ωB97M-V/C-PCM//B3LYP-D4 with no outer waters gives the ligand exchange [Co(H$_{2}$O)$_{6}$]²⁺ + C$_{2}$H$_{3}$O$_{3}$⁻ ⇄ [Co(C$_{2}$H$_{3}$O$_{3}$)(H$_{2}$O)$_{4}$]⁺ + 2 H$_{2}$O in aqueous medium (ligand, in any protonation state: glycolate) (remark: the same calculation in ωB97M-V/SMD missed its lab check) a log10 of the binding constant at 25 °C of 8.8.
rev-vdW-DF2//r2SCAN+rVV10 gives Si0.5Ge0.5(100)-(2×1), with one H on each dimer atom, after adsorbing 1.6 HF per nm² (1.23 nm² cell) (remark: a rebuilt layer, which a real surface needn't reach; one random arrangement of the alloy; r2SCAN+rVV10 missed its lab check on level shifts) a shift of the vacuum level from the unmodified surface (against the potential deep in the slab) of 0.19 eV.
scalar-relativistic LDA gives the Ne + Zn system (two neutral atoms in free space) (lowest electronic state found, classical scattering by the repulsive part of the potential, by centre-of-mass energy) (remark: not checked against measurements) a momentum-transfer cross section (at 100 eV) of 2.64 Å², a momentum-transfer cross section (at 300 eV) of 1.53 Å², a momentum-transfer cross section (at 1000 eV) of 0.718 Å² and a momentum-transfer cross section (at 3000 eV) of 0.330 Å².
LAK gives hcp rhenium (P6$_{3}$/mmc) (r2SCAN structure) (remark: the lattice has imaginary phonons at 295 K in one or more functionals) a mean Fermi velocity of 7.06 ×10⁵ m/s.
ωB97X-D3(BJ) gives gaseous Cu(acac)(PF3) (name: (acetylacetonato)(trifluorophosphine)copper) a Hirshfeld charge on the Cu atom of 0.37 e, a Hirshfeld charge on the acetylacetonato ligand of -0.41 e and a Hirshfeld charge on the trifluorophosphine ligand of 0.04 e.
ωB97M-V//ωB97X-D3(BJ) gives the gas-phase dissociation SnCl3(OEt)⁺ → SnCl3⁺ + OEt (remark: not checked against measurements; a structure keeps a stray imaginary mode; the ion is at best metastable) a dissociation energy at 0 K of 1.91 eV.
CCSD(T)//ωB97X-D3(BJ) gives the gas-phase dissociative electron attachment e⁻ + SiEtF2 → SiEtF⁻ + F (remark: not checked against measurements) a thermochemical threshold energy at 0 K of 4.75 eV.
transition-state theory on HSE06-D3(BJ)//r2SCAN+rVV10 gives the reaction O-H* + Ru(tmm)(CO)3 → O-Ru(CO)3(tmm·H)* (Ru(tmm)(CO)3 = tricarbonyl(trimethylenemethane)ruthenium) at a full inhibitor layer of CF3COOH (bound by CF3COOH + OH* → C2O2F3* + H2O; 3.4 per nm²) on amorphous SiO2 with 4.1 OH per nm² (1.45 nm² cell, gas at 10 Pa) (remark: not checked against measurements; a higher saddle may lie on the way; from a constrained structure, not a true saddle; one patch of a glass that a learned potential made; the product can fall back, so it assumes a further step that takes 1 s; the slab has a lower form; with estimated vibrations) a log10 of the net rate per site in s⁻¹, ignoring competing reactions (150 °C) of -30.4, a log10 of the net rate per site in s⁻¹, ignoring competing reactions (250 °C) of -27.4 and a log10 of the net rate per site in s⁻¹, ignoring competing reactions (350 °C) of -25.3.
RPBE//rev-vdW-DF2 gives CCHCHC on Si-terminated C54-TiSi$_{2}$(111) (remark: the same calculation in rev-vdW-DF2 missed its lab check; the surface itself rearranges) a formation energy (against CH4(g) and H2(g)) of 6.57 eV.
harmonic transition-state theory on r2SCAN+rVV10//rev-vdW-DF2 gives the surface reaction CH$_{3}$CH$_{2}$CH$_{3}$(a) → CH$_{3}$CH$_{2}$CH$_{2}$(a) + H(a) on the N termination of ε-TaN(10-11) (remark: the same calculation in rev-vdW-DF2 missed its lab check on barriers) a log10 of the forward rate constant in s⁻¹ (200 °C) of 9.6, a log10 of the forward rate constant in s⁻¹ (300 °C) of 10.1, a log10 of the forward rate constant in s⁻¹ (400 °C) of 10.5, a log10 of the backward rate constant in s⁻¹ (300 °C, per site at unit coverages) of 1.1 and a log10 of the reaction probability per collision from the gas (300 °C) of -0.1.
ωB97M-V/SMD//B3LYP-D4 with no outer waters gives the aqueous half-reaction [MoOF4(H2O)]⁻ + H⁺ + e⁻ ⇌ [MoF4(OH)(H2O)]⁻ (remark: this method missed its lab check; the method's mean absolute error on like measurements is 0.49 V) a standard reduction potential vs SHE of -0.34 V.
r2SCAN+rVV10 predicts that the 180° ferroelectric domain wall parallel to (010) in the polar orthorhombic (Pca2_1) phase of ZrO$_{2}$ (with the tetragonal pattern reversed and the polar layers in register, which is locally Pbca) (remark: not checked against measurements) has a wall energy of -22.6 mJ/m², a barrier for the whole wall to move one step (with oxygen crossing the cation plane) of 184.1 mJ/m², a change in polarization across the wall (with oxygen crossing the cation plane) of 132.8 μC/cm² and an expansion across the wall of -4 pm.
HSE06 on r2SCAN+rVV10 geometries gives wurtzite ZnO with 4.17% Mg on the cation sublattice (stress-free, one quasi-random Zn46Mg2O48 cell, lowest unconstrained path found for polarization reversal in 48 formula units) a theoretical band gap (at the transition state) of 2.67 eV.
ωB97M-V//ωB97X-D3(BJ) predicts that the gas-phase dissociation SnCl4(NCMe)⁺ → SnCl3(NCMe)⁺ + Cl (NCMe: acetonitrile) (remark: not checked against measurements) has a dissociation energy at 0 K of 0.38 eV.
r2SCAN+rVV10 predicts that polar orthorhombic (Pca21) Hf0.5Zr0.5O2 with La on 3.12% of the cation sites, Y on 3.12% of the cation sites and compensating vacancies on 1.56% of the O sites (stress-free, one quasi-random Hf15Zr15LaYO63 cell) has a mean Bader charge of La of 2.12 e, a mean Bader charge of Hf of 2.73 e, a mean Bader charge of Zr of 2.68 e, a mean Bader charge of Y of 2.25 e and a mean Bader charge of O of -1.36 e.
HSE06-D3//r2SCAN+rVV10 gives atomic F adsorbed on bare monoclinic HfO$_{2}$(001) (coverage 0.95 per nm²) (remark: not checked against measurements; the surface is metastable, as it has a lower form; a bond of the surface opens) an adsorption energy (negative if bound) of -3.63 eV and an adsorption energy (against half a free F2 molecule) of -2.85 eV.
rev-vdW-DF2 predicts that MoI$_{2}$* dissociation to MoI* + I* on N/Mo(110) with 10.7 N atoms/nm² (1.12 nm² cell) (remark: this method missed its lab check on clean surfaces' barriers; the layer rearranges into a lower form than its reference; the surface itself rearranges; the layer has a lower arrangement that the search missed; the barrier may be too high, as the path starts above the reactants' lowest state; the layer rearranges into a higher form than its reference, and a lower one may exist) has a reverse activation barrier from the separately adsorbed products of 1.56 eV.
RPBE predicts that S substituting for Ti at the coincidence interface of C54 TiSi2(001) with Si-terminated 3C-SiC(111) (one solute atom per 0.59 nm², matched at 3:7 surface cells, rotated by 10.7°, SiC strained by 1.6% and 1%, with a the shortest axis and c the longest) (remark: the same calculation in r2SCAN missed its lab check; an idealized interface, with no sites tried inside the SiC) has a Rice-Wang change in the work of separation per solute atom (negative if embrittling) (solute on the TiSi2 fracture surface) of -1.71 eV.
scalar-relativistic r2SCAN gives an isolated pair of neutral C and Pd atoms (lowest electronic state found, the interaction energy over the bare nuclei's repulsion) (remark: not checked against measurements) a screening function (0.15 Å apart) of 0.343, a screening function (0.2 Å apart) of 0.270, a screening function (0.25 Å apart) of 0.212, a screening function (0.3 Å apart) of 0.167, a screening function (0.35 Å apart) of 0.132 and a screening function (0.4 Å apart) of 0.106.
r2SCAN+rVV10 predicts that a single Ni adatom on suspended graphene containing a divacancy with its 4 edge atoms alternately replaced by N and O (where it lands) has a Bader charge of Ni of 0.84 e, a shortest Ni-N distance of 1.88 Å and a shortest Ni-O distance of 1.97 Å.
TASK gives an O vacancy near the interface of amorphous SiO2 on amorphous InGaZnO4 (model 2) (4.4 Å into the amorphous InGaZnO4 from interface 2, at a site bonded to 1 Ga + 1 In + 1 Zn) (remark: one site in one model; a metastable level in HSE06; a nearby site is lower; a lower state of another sort isn't counted; the same calculation in HSE06 missed its lab check) a transition level above valence band of amorphous InGaZnO4 (+1/0) of 1.43 eV.
rev-vdW-DF2 gives cyclo[CCCH2CH2CCH(O)CH2CH2] adsorbed on Ir(211) a net Bader charge on the adsorbate of -0.84 e, a work function change on adsorption (one adsorbate per 1.09 nm²) of -0.81 eV and a highest harmonic wavenumber of the adsorbate of 2962 cm-1.
HSE06 on r2SCAN geometries gives an O atom (bonded to 2 In and 1 Ga; 2.72 Å from the defect) at an O vacancy holding one H (charge -1; as H on metal; the missing O was bonded to 1 In and 2 Ga; nearest metals Ga at 1.9 Å, In at 2.0 Å, Ga at 2.7 Å, Zn at 3.1 Å and Zn at 3.3 Å) in amorphous In-Ga-Zn-O (In:Ga:Zn = 2:1:1) (remark: such values missed their lab check; a learned potential made the glass; it may ionize in a larger cell; metals trap two of the electrons, and in HSE06 such forms are almost never as stable as charge +1) a quadrupole coupling C_Q of ¹⁷O of -4.26 MHz.
RPBE//rev-vdW-DF2 gives the C$_{2}$H$_{2}$* + O* → CHC* + OH* step on the (10-15) surface of Ru an activation barrier from the separately adsorbed reactants of 1.64 eV.
HSE predicts that MgAg2Cd (Fm-3m) (r2SCAN structure) has a mean Fermi velocity of 16.0 ×10⁵ m/s.
optB88-vdW//rev-vdW-DF2 predicts that the reaction Co(tmeda)Cl2* → Co(CH3N(CH2)CH2CH2N(CH3)CH3)Cl2* + H* on Si-terminated CoSi2(111) (tmeda: tetramethylethylenediamine) (remark: the same calculation in rev-vdW-DF2 missed its lab check) has an activation barrier from the adsorbed reactant of 1.05 eV and an energy of the transition state relative to the gas-phase reactant of -0.95 eV.
rev-vdW-DF2//r2SCAN+rVV10 predicts that the reaction N-H* + BCl3 → N-BCl2* + HCl (first ligand exchange) on β-Si3N4(0001) with 6.0 NH2 and 6.0 NH per nm² (1.50 nm² cell) (remark: r2SCAN+rVV10 missed its lab check on barriers; the saddle may be that of another motion) has an activation barrier (from the adsorbed state) of 0.85 eV, a transition-state energy (relative to the separated reactants) of -0.68 eV and a reverse barrier (from the adsorbed products) of 0.20 eV.
r2SCAN+rVV10 gives polar orthorhombic (Pca21) HfO2 with Ca on 3.12% of the cation sites and compensating vacancies on 1.56% of the O sites ((111) film at -3% biaxial strain, one quasi-random Hf31CaO63 cell, lowest unconstrained path found for polarization reversal in 32 formula units) a volume per cation site (at the transition state) of 32.23 Å³ and a theoretical band gap (at the transition state) of 4.14 eV.
DD-PBE0 gives N on O's site in amorphous In-Ga-Zn oxide (In:Ga:Zn = 10:1:1) (at an O site originally bonded to Zn at 2.03 Å, In at 2.13 Å, In at 2.16 Å, In at 2.37 Å) (remark: a learned potential made the glass; not checked against measurements, and a related check on crystals missed; a single hole may be bound too weakly; one site in one model; includes a lasting rearrangement of the glass) an effective correlation energy U of -0.42 eV.
r2SCAN+rVV10 gives the reaction Si-CH3 + H2 → Si-H + CH4 of one molecule with one Si-CH3 bond in a-SiCN:H with 39 at.% H (modeled as Si$_{36}$N$_{22}$C$_{28}$H$_{54}$) (at one 1.86 Å bond picked for a low transition state, with the attacked Si bonded to 3 N and 1 C, and the leaving C to 3 H and 1 Si at angles of 109°, 112° and 113° to the bond, at the transition state) (remark: the glass is a bond-switching model; other bonds change too) an imaginary wavenumber with the rest of the glass held still of 1211 cm-1, a distance from the attacked Si to the leaving C of 2.16 Å, a distance from the attacked Si to the molecule's attacking H of 1.64 Å, a distance from the molecule's attacking H to the transferred H of 1.14 Å and a distance from the leaving C to the transferred H of 1.36 Å.
r²SCAN gives cobalt (Co) (P6$_{3}$/mmc) (in compression along [0001], other stresses relaxed) a true compressive stress (at 12% compressive strain) of 44.2 GPa, a true compressive stress (at 14% compressive strain) of 45.9 GPa, a true compressive stress (at 15% compressive strain) of 45.0 GPa and a true compressive stress (at 16% compressive strain) of 41.8 GPa.
ωB97M-V//r2SCAN+rVV10 gives the reaction GeCl4 → GeCl3* + Cl* on amorphous Al2O3 with 7.2 OH per nm² (1.11 nm² cell) (remark: not checked against measurements; a product has no bond to the surface, and might desorb; one patch of a glass that a learned potential made; the slab has a lower form) a reaction energy (from the separated reactants to the adsorbed products) of -1.09 eV.